DFT results

We ran B2GP-PLYP-D3(BJ)//ωB97X-D3(BJ) on the gas-phase DEA reaction IrO$_2$Br$_2$ + e⁻ → IrOBr$_2$⁻ + O (remark: not checked against measurements; spin-contaminated) and found that its thermodynamic threshold energy at 0 K is 0.46 eV. When a Ti vacancy in a stack of monoclinic ZrO2(010) between TiN(001) electrodes with 5.5 more O per nm² (site in the electrode's interface layer (interface 1), CN(N) = 5, CN(O) = 1, 9.2×10¹³ cm⁻²) is calculated with DFT (r2SCAN) (remark: one site in one model; not checked against measurements), the formation energy at the electrode's Fermi level (against hcp Ti) is 4.44 eV. When an isolated neutral Li–As atom pair (collision treated classically, repulsive wall only, lowest state found, as a function of relative translational energy) is calculated with scalar-relativistic CCSD(T) (remark: not checked against measurements), the momentum transfer cross-section σ$_{mt}$ at a collision energy of 100 eV is 1.69 Å², the momentum transfer cross-section σ$_{mt}$ at a collision energy of 300 eV is 0.873 Å², the momentum transfer cross-section σ$_{mt}$ at a collision energy of 1000 eV is 0.345 Å² and the momentum transfer cross-section σ$_{mt}$ at a collision energy of 3000 eV is 0.130 Å². When a surface Ir atom (bonded to 9 Ir, and to Cl of the adsorbate; 1.2 Å below the adsorbate-free surface's top heavy atom) beside intact adsorbed Si2Cl6 on Ir(111)-(2×2) with 0.25 ML of O in fcc sites (areal coverage of 0.98 per square nanometer) is calculated with r2SCAN+rVV10 (remark: at best metastable, as a reacted form is lower), the length of the shortest iridium–iridium bond is 2.70 Å, the length of the longest iridium–iridium bond is 2.73 Å and the iridium–chlorine bond distance to the adsorbate is 2.71 Å. We ran harmonic transition-state theory on RPBE//rev-vdW-DF2 on SiClI* ⟶ SiI* + Cl* at the Si-terminated (011) facet of IrSi (lattice constants b < a < c) (remark: an adsorbate has partly split) and found that its 300 °C reverse rate constant per site at unit coverages, log10(k/s⁻¹) is 9.5. We ran r2SCAN-D4//ωB97X-D3(BJ) on electron-attachment-induced dissociation of gaseous TeH into H⁻ and a neutral tellurium atom (remark: not checked against measurements) and found that its thermodynamic threshold energy at 0 K is 2.07 eV. We ran PBEsol (partly with r2SCAN force constants) + T-matrix and Boltzmann transport on Fe on Zn's site in wurtzite ZnO [P63mc] (charge +1, 5 unpaired electrons, no free-carrier scattering, 1e20 defects/cm³, averaged over directions) (remark: the same calculation in r2SCAN missed its lab check on dopants that give free carriers; the defect's scattering is probably a little low; leaves out scattering by the defect's spin or reorientation) and found that its phonon thermal conductivity at 300 K with mean free paths limited to 20 nm by boundary scattering is 9.77 W/m·K, its phonon thermal conductivity at 300 K with mean free paths limited to 100 nm by boundary scattering is 19.2 W/m·K and its phonon thermal conductivity at 300 K with mean free paths limited to 1000 nm by boundary scattering is 32.0 W/m·K. When the electron-induced loss of a singly charged fluorine cation from gas-phase CHF$_2$ leaving neutral CHF and 2 free electrons is calculated with r2SCAN-D4//ωB97X-D3(BJ) (remark: not checked against measurements), the thermodynamic threshold energy at 0 K is 22.64 eV. When the reaction Ta(NH)Br2* + H* → Ta(NH)Br* + HBr* on N-terminated ε-TaN(10-11) is calculated with rev-vdW-DF2 (remark: this method puts whole depositions too far uphill), the surface reaction energy ΔE, each adsorbate in its own cell is 2.58 eV. When the reaction Hf(NEtMe)4 → C12H31HfN4* + H* (by C-H scission, on the surface's metal atoms; Hf(NEtMe)4 = tetrakis(ethylmethylamido)hafnium) on clean TiN (100) facet (1.16 nm² of surface per supercell) is calculated with RPBE//r2SCAN+rVV10 (remark: r2SCAN+rVV10 missed its lab check on barriers; crowded by its periodic images), the barrier height measured from the adsorbed state is 1.38 eV and the TS energy relative to separated reactants is 2.77 eV. We ran DFT (r2SCAN) on the V$_{\mathrm{S}}$-O$_{\mathrm{S}}$ associate in molybdenite (MoS$_2$) [P6$_3$/mmc, No. 194] (2H polytype, at the measured lattice, charge 0, C3v symmetry, atom: the defect's O, with 3 Mo as neighbours) and found that its largest wavenumber from the one-atom partial Hessian (rest of the lattice frozen) is 538 cm⁻¹, its single-atom vibrational frequency along the axis of intermediate stiffness with all other atoms frozen is 480 cm⁻¹ and its single-atom vibrational frequency in the softest direction with all other atoms frozen is 478 cm⁻¹. We ran DFT (r2SCAN) on interstitial C in CuAu-I ordered InGaAs2 [P-4m2] (an ordered alloy, in the lowest form on its migration path) (remark: a rival form or path lies close; not checked against measurements) and found that its lowest principal elastic dipole moment at charge +2 and E$_F$ = E$_v$ (positive sign: defect expands the lattice) is -1.5 eV, its second-largest principal value of the elastic dipole tensor P$_{ij}$ at q = +2 with the Fermi level at the valence band edge (positive sign for expansion) is 6.8 eV and its maximum principal elastic dipole, charge +2, E$_F$ − E$_{VBM}$ = 0 (positive for expansion) is 17.4 eV. When Ge$_{\mathrm{Se}}$ in cadmoselite (CdSe) is calculated with r2SCAN+rVV10 with HSE06 band edges (remark: a further charge may be stable; a charge may not be stable), the upper limit of the stable charge-state range is 4 e. We ran DD-RSH-CAM on Si on N's site in wurtzite InN [P63mc] (remark: an unsure finite-size correction; a charge may not be stable; this method missed its lab check) and found that its (4+/5+) transition level above the valence band is 0.15 eV and its (4+/5+) transition level below the conduction band is 0.54 eV. When the gas-phase protolysis Ir(C2H4)2Cp + CH3OH → Ir(C2H4)2(CH3O) + CpH is calculated with ωB97M-V//ωB97X-D3(BJ) (remark: this method missed its lab check on transition metals' reaction enthalpies), the enthalpy change from reactants to products at 298 K is 199.8 kJ/mol, the Gibbs free energy of reaction at 100 °C and 1 bar is 191.6 kJ/mol, the Gibbs free energy of reaction at 200 °C and 1 bar is 189.4 kJ/mol, the Gibbs free energy of reaction at 300 °C and 1 bar is 187.2 kJ/mol and the Gibbs free energy of reaction at 400 °C and 1 bar is 185.1 kJ/mol. When a 2-atom Ir cluster on α-cristobalite SiO2(101) with 4.9 single silanols per nm² is calculated with r2SCAN+rVV10 (remark: this method missed its lab check; reactions weren't searched for, so a lower one may exist), the energy of the surface-bond-breaking configuration relative to the lowest-energy intact configuration is -0.94 eV. We ran RPBE on a single Ru adatom on the Mo(110) surface whose outermost layer is one-quarter Ti (remark: not checked against measurements; the added element's arrangement is assumed) and found that its adatom migration barrier for hopping in the most favorable direction is 0.799 eV. We ran DFT (r2SCAN) on Ti at the Σ13 (320)[001] symmetric tilt grain boundary in fcc Cu (one solute atom per 0.69 nm²) (remark: only its sign was checked against measurements) and found that its solute-induced change in the work of separation per solute atom in the Rice-Wang model, lowest-energy site on either fracture surface (negative = embrittling) is 0.30 eV and its change in work of separation per area, solute in the most favourable surface site on either side of the fracture is 0.07 J m-2. We ran ωB97M-V//ωB97X-D3(BJ) on the gas-phase dissociation GaMe2(SiH3)⁺ → GaMe2⁺ + SiH3 (remark: not checked against measurements) and found that its ΔE$_{diss}$(0 K) is 0.62 eV. When L12 YIn$_3$ is calculated with DFT (PBEsol) (remark: not checked against measurements), the ballistic conductance per unit area across the (001) plane is 0.677 ×10¹⁵ S/m², the ballistic conductance per unit area across the (110) plane is 0.677 ×10¹⁵ S/m², the ballistic conductance per unit area across the (111) plane is 0.664 ×10¹⁵ S/m² and the mean ballistic G/A, averaged over all planes is 0.677 ×10¹⁵ S/m². We ran rev-vdW-DF2 on MoONCl$_3$* on the Mo/N-terminated β-Mo$_2$N(001) surface (remark: this method missed its lab check; some starts fell apart, so it may be short-lived) and found that its formation energy relative to Mo(s), HCl(g), NH$_3$(g), H$_2$O(g) and H$_2$(g) is -5.19 eV. We ran r2SCAN + Boltzmann transport on Al-terminated C15 Al2La(100) with a flat, clean surface (primitive surface cell) (remark: this method missed its lab check on pure metals) and found that its degree of diffuse electron scattering, 1 - p (0 when purely specular) is 0.414, its current-direction-averaged slope of film resistivity versus inverse thickness per surface, thick-film limit is 12.95 μΩ cm nm, its (ρ − ρ$_{bulk}$)·t per surface of a thick film (current along the lower-ρ of two perpendicular surface axes) is 12.56 μΩ cm nm, its surface-scattering resistivity contribution times thickness, per surface of a thick film, with current along the more resistive of two perpendicular in-plane directions is 13.34 μΩ cm nm, its complement of the specularity parameter, 1 - p, before structural relaxation (0 for specular scattering) is 0.327 and its dρ/d(1/t) per surface in the thick-film limit for specularity parameter p = 0 is 31.26 μΩ cm nm. When the gas-phase reaction ReO3(OEt) → ReO3 + OEt is calculated with CCSD(T)//PBE0-D3(BJ) (remark: not checked against measurements), the reaction enthalpy for bond cleavage at 298 K is 407.0 kJ/mol. When the gas-phase dissociation Hf(CH2tBu)Cl3 → HfCl3 + CH2tBu is calculated with PBE0-D3(BJ)//ωB97X-D3(BJ) (remark: not checked against measurements), the bond strength (BDE, 0 K) is 3.19 eV.